substitutionally S-doped InAlP2 (P-4m2, 6.25% of P sites, 1.4×10²¹ cm⁻³), ordered alloy, periodic array of neutral dopants, at the undoped r2SCAN lattice, no spin-orbit coupling by TASK on r2SCAN geometries (remark: the same calculation in HSE06 missed its lab check; the band edge that is followed isn't the host's outermost in this method) => calculated bandgap shift upon doping, measured between the host-like band edges 0.007 eV
orthorhombic lead zirconate, Au_i by r2SCAN with HSE06 band edges (remark: a lower state may be missing; the carriers may be the host's own; such peaks were too low in GaN) => peak photon energy emitted if hole capture by the -1 charge state is radiative 1.44 eV
clean (1-102) facet of α-phase Al2O3, ordered monolayer of the alcohol C10H5F17O (R-OH → RO* + H*, R = 1H,1H,2H,2H-perfluorodecyl, H* on a surface anion), 2.05 molecules per nm², 1 per cell by optB88-vdW on rev-vdW-DF2 geometries (remark: this kind of calculation missed its lab check; such changes were mostly too negative) => work function change upon coating (vacuum level shift, no band bending) -0.88 eV
gallium antimonide, Rh_Ga by r2SCAN+rVV10 => rhodium Bader net charge at a total defect charge of 0 -0.49 e, rhodium Bader net charge at a total defect charge of -1 -0.54 e
cubic carbon (Fd-3m), S_C-Mg_C, charge +1, spin 1/2, about C3v symmetry, nucleus: C with 4 C at 1.50 to 1.60 Å and 1 Mg at 1.95 Å, 1.59 Å from the atom with the most spin, mean of 3 alike by r2SCAN on HSE06 geometries => local spin population from Voronoi analysis 0.018 electrons
reaction cyclo[C(CH3)CH2CH2CHCH]* → MeCpH* + H* on Al-terminated D023-ZrAl3(110), MeCpH: 1-methylcyclopentadiene by RPBE//rev-vdW-DF2 (remark: not checked against measurements) => reaction energy relative to isolated adsorbed species, without coadsorbate interactions 0.42 eV
Zn_2/β-Si3N4(10-10), NH2 density 4.5 nm⁻², NH density 4.5 nm⁻², unreacted with the surface by HSE06+D3(BJ)//r2SCAN+rVV10 (remark: the same calculation in r2SCAN+rVV10 missed its lab check) => relative energy of the upright or heaped isomer with respect to the flat-lying isomer 0.27 eV
bare, unpassivated (001) surface of the monoclinic polymorph of HfO2, surface O atom (bonded to 2 Hf, and to C of the adsorbate; level with the adsorbate-free surface's top heavy atom) beside intact adsorbed HCOOH, coverage 0.95 per nm² by r2SCAN on r2SCAN+rVV10 geometries (remark: the surface is metastable, as it has a lower form; at best metastable, as a reacted form is lower; a bond of the surface opens) => ground-state Bader charge of O -1.27 e, q_Bader(O) with the core hole (hole charge included) -0.74 e
elementary step CH3CHCH* → CH3CCH* + H* at the Si/Ti-terminated (0001) surface of Ti5Si3 by harmonic transition-state theory on r2SCAN+rVV10//rev-vdW-DF2 (remark: the same calculation in rev-vdW-DF2 missed its lab check on barriers; run without spin, with rev-vdW-DF2's change with spin added; the program warned about an electronic state; no saddle, as the path falls straight to the products) => log10(k_1/s⁻¹), forward step, T = 200 °C 12.8, log10(k_1/s⁻¹), forward step, T = 300 °C 12.7, log10(k_1/s⁻¹), forward step, T = 400 °C 12.6, log₁₀(k_−1/s⁻¹), reverse step, per site with θ = 1 for each reacting adsorbate, T = 300 °C -5.6
cubic cobalt monosilicide (P213), free-standing (111) nanofilm (thickness 1.77 nm), 28 atomic layers, unlike faces with the top one Co-terminated and cut 0.71 Å above the next Si layer by RPBE on rescaled r2SCAN geometries (remark: functionals differ widely on its moments) => largest local magnetic moment on any atom 0.56 Bohr magnetons, algebraically smallest magnetic moment on any atom (largest moment defined as positive) -0.10 Bohr magnetons, net magnetic moment per 56-atom cell (sum of atomic moments) 4.62 Bohr magnetons
H–Si(100)(2×1) with one Si–H bond per dimer atom, band of the skeletal bend at CH bonded to two C (the lower in wavenumber of 2 such; one mode per cell) at the reacting site after the step Si-H* + CoCp2 → Si-C5H5* + CoH(C5H5), 1.2 nm² cell by r2SCAN+rVV10 (remark: the product may have lower forms) => vibrational frequency in the harmonic approximation 581 1/cm, harmonic vibrational frequency upon H-to-D isotopic substitution 500 1/cm
SnF4 bulk phase (I4/mmm), etch reaction SnF4(s) + 4 HCOOH(g) → Sn(HCOO)4(g) + 4 HF(g) by HSE06-D3(BJ)//r2SCAN+rVV10 (remark: only r2SCAN+rVV10 has a lab check's verdict) => energy of the overall reaction per atom removed 1.45 eV
gas-phase proton-transfer reaction SiHCl2OH + H2O → SiCl2(OH)2 + H2 by PBE0-D3(BJ)//ωB97X-D3(BJ) (remark: the same calculation in ωB97M-V missed its lab check on activation energies) => enthalpic barrier at 298 K from infinitely separated reactants along the singlet reaction path 120.8 kJ mol⁻¹
an extra Ti atom in hydrogenated amorphous silicon carbonitride (SiCN:H) with 21% H, charge 0, mean over cells' lowest sites by r2SCAN+rVV10 on r2SCAN geometries (remark: not checked against measurements; the glass is a bond-switching model; the guest binds to a flaw of the glass in some cells) => solution energy with respect to elemental bulk Ti -2.61 eV, dissolution energy with respect to a free Ti atom -7.49 eV
pristine GaAs(110), Ru atom (bonded to 4 O, and to As of the surface) of intact adsorbed RuO4, coverage 0.74 per nm² by PBEsol ΔSCF on r2SCAN+rVV10 geometries (remark: its lab check passed, but had no case like this; partly dissociated, with a bond stretched by over 18%; its calibration, in a metal, may not carry over; a bond of the surface opens; less sure, as electrons probably drifted into a level that the hole pulls down; functionals disagree widely; less sure for a transition metal in a compound) => Ru 3d5/2 BE (vs. E_vac of the adsorbate-free surface, one-point calibration to experiment) 287.80 eV
tetragonal titanium aluminide (P4/mmm), L10 structure, in hydrostatic tension by DFT (r2SCAN) => triaxial modulus 3B (three times the bulk modulus) 363 GPa
a Ge dangling bond (backed by two Si and one Ge) with added H near the interface of SiO2 on relaxed Si0.5Ge0.5(001), 0.6 Å into the Si0.5Ge0.5 from interface 2 by hybrid DFT (HSE06) (remark: one site in one model; a lower structure may be missing; this method missed its lab check) => E_pass (vs. H2 molecules, E_F at Si0.5Ge0.5 midgap, exothermic if negative) -0.90 eV
8-formula-unit BaTiO3 perovskite supercell with 4 Na substituted for Ba and 4 Ta for Ti, one quasi-random cell, stress-free, space group Cc, pseudocubic axes a ≤ b ≤ c, single domain at 0 K and fixed strain by r2SCAN+rVV10 with PBEsol's Born charges and ε∞ (remark: this method missed its lab check; a very soft mode makes the permittivity uncertain along one axis; the cell is polar, so this may be a frozen ferroelectric's response; its force constants are noisier than usual) => average static dielectric constant 166, static κ along the a axis 102, static κ along the b axis 198, static ε_r along c 198
amorphous In-Ga-Zn oxide (In:Ga:Zn = 1:3:6), O atom (bonded to 1 Ga and 2 Zn at 1.81 to 1.95 Å), defect-free, quenched sample 6 by LAK on r2SCAN geometries (remark: such values missed their lab check; a learned potential made the glass) => ¹⁷O quadrupole coupling C_Q (eQV_zz/h) 4.55 MHz
Si2Cl6 on the Ni-terminated (100) surface of δ-Ni2Si (axes b < a < c) bearing 13.4 Si atoms per nm², 1.05 nm² cell by r2SCAN+rVV10//rev-vdW-DF2 (remark: the same calculation in rev-vdW-DF2 missed its lab check on clean surfaces) => adsorption energy ΔE_ads (exothermic negative) -0.61 eV
low quartz (silica), Na_i-N_O, charge +1, spin 1/2, about C1 symmetry, nucleus: Si with 3 O at 1.60 to 1.61 Å and 1 N at 1.73 Å, 1.73 Å from the atom with the most spin by r2SCAN on HSE06 geometries => local spin population from Voronoi analysis 0.001 electrons
non-crystalline In-Ga oxide of metal composition In:Ga = 1:2, metal with a share of the trapped electrons at an O vacancy holding one H (charge -1; with two electrons trapped on metals) by HSE06 ΔSCF on r2SCAN geometries (remark: not checked against measurements; a learned potential made the glass; some sites may ionize in a larger cell; some sites aren't minima in HSE06; some sites include a lasting rearrangement of the glass; most sites are probably less stable than at charge +1) => site-to-site variation (1σ) in the In 3d core-level shift across the 28 sites where the atom in question is In 0.29 eV
amorphous In-Ga oxide (In:Ga = 2:1), O atom (neighbours Ga at 1.87 Å (which has 4 O), Ga at 1.95 Å (4 O), Ga at 1.97 Å (5 O), In at 2.44 Å (6 O)), defect-free, quenched sample 7, 1 eV broadening, energy scale calibrated to ZnO's measured peak by r2SCAN with half a core hole (remark: not checked against measurements; a learned potential made the glass) => cross section at the 1st of 3 maxima in the O K-edge NEXAFS spectrum 0.94 Mb, O K-edge absorption cross section at the 2nd of 3 peaks 1.35 Mb, σ_abs at the 3rd of 3 O K-edge peaks 1.40 Mb
the reaction Ir(C2H4)2(Cp)* + O* → Ir(C2H4)2* + cyclo[CH(O)CHCHCHCH]* on Ir(211) by rev-vdW-DF2 (remark: this method missed its lab check; an adsorbate's ring lies on the surface, and has nearly left its metal; the barrier may be far too high, as the path may not begin at the reactant's lowest pose; only an estimate, as no saddle converged) => activation energy relative to the separately adsorbed reactants 2.43 eV
baddeleyite (zirconia), Sc_Zr-F_O, charge +1, spin 1/2, on the O site with 3 Zr at a mean 2.09 Å, about C1 symmetry, nucleus: Sc with 6 O at 2.08 to 2.22 Å and 1 F at 2.19 Å, part of the defect, 2.16 Å from the atom with the most spin by r2SCAN on HSE06 geometries (remark: transition-metal guests' couplings missed their lab check) => scandium-45 isotropic hyperfine constant -12.8 MHz, b(⁴⁵Sc) (where A_∥ = a + 2b) -0.21 MHz
4H-silicon carbide (P63mc), Mo_i, 4H polytype, charge +2, spin 1, about Cs symmetry, nucleus: Si with 4 C at 1.86 to 1.88 Å, 3.97 Å from the atom with the most spin by hybrid DFT (HSE06) (remark: the ground state is unsure) => local spin population from Voronoi analysis 0.009 electrons, l = 0 projected spin population in the atom's PAW sphere -0.001 electrons, p-projected spin magnetization within the atom's PAW sphere -0.005 electrons, atomic d spin population ρ_d (PAW sphere) 0.006 electrons
outward diffusion of P at the Si-terminated C49-TiSi2(021) surface, axes a < c < b, 1.2 P atoms/nm², from its most stable site 2.37 to 4.73 Å deep to that up to 2.37 Å deep by RPBE on rescaled rev-vdW-DF2 geometries (remark: not checked against measurements; the real surface would probably be partly covered by its own adatoms; metastable, as a structure with a displaced host atom lies over 1 eV lower; a lower minimum on the inner side makes the barrier from there higher; the saddle leads to a state with a displaced host atom; not the effective barrier, as the route passes a lower minimum that would trap the atom) => saddle-point energy relative to the initial site, ZPE not included 0.05 eV
Co(CO)4 adsorbed on Si-terminated CoSi2(111) precovered with 8.1 Cl per nm², 1.12 nm² cell by RPBE//rev-vdW-DF2 (remark: the same calculation in rev-vdW-DF2 missed its lab check on clean surfaces; the surface itself rearranges; it binds differently on the clean surface) => E_ads − E_ads(clean surface), positive if weaker 0.75 eV
Al:HfO2 in the antipolar Pbca phase, 12.5 cation% Al, with compensating V_O on 3.12% of O sites, clamped to the polar phase's (111) plane at -2% biaxial strain, in its own lowest orientation, one quasi-random Hf28Al4O62 cell by r2SCAN+rVV10 => effective coordination number around Al 5.2, d_mean(Al), bond length 1.922 Å, effective coordination number around Hf 6.6, d_mean(Hf), bond length 2.113 Å, effective coordination number around O 3.3, d_mean(O), bond length 2.083 Å
O solute atom at the [001] symmetric tilt Σ5 (210) grain boundary in face-centred cubic Au, one solute atom per 0.76 nm² by DFT (r2SCAN) (remark: only its sign was checked against measurements) => solute-induced change in the work of separation per solute atom in the Rice-Wang model, solute staying where cleavage leaves it (negative = embrittling) -0.74 eV, change in work of separation per area, solute retained at the site exposed by cleavage -0.16 J/m^2
OH-terminated amorphous InGaZnO4 (6.9 OH nm⁻²), band of the O-H stretch of weakly hydrogen-bonded OH bonded to two Zn (one mode per cell) at the reacting site after the step O-H* + O-MoO2Cl* → (O)2MoO2* + HCl (earlier: MoO2Cl2 binds at O-H and loses Cl as HCl), 1.2 nm² cell by r2SCAN+rVV10 (remark: one small patch, and a learned potential made the glass; the product may have lower forms) => average bond length for the stretching mode 0.963 Å, axial component of the bond's Cartesian interatomic force constant 49.2 eV/Å², length of the H···O hydrogen bond 2.50 Å
non-crystalline In-Ga oxide of metal composition In:Ga = 3:1, O atom (bonded to 4 In; to 5 In without the defect; 2.74 Å from the defect) at an O vacancy holding one H (charge +1; as H on metal; the missing O was bonded to 3 In and 1 Ga; nearest metals Ga at 1.8 Å, In at 2.2 Å, In at 2.3 Å, In at 2.8 Å and Ga at 3.4 Å) by HSE06 on r2SCAN geometries (remark: such values missed their lab check; a learned potential made the glass) => ¹⁷O quadrupole coupling C_Q (eQV_zz/h) -2.01 MHz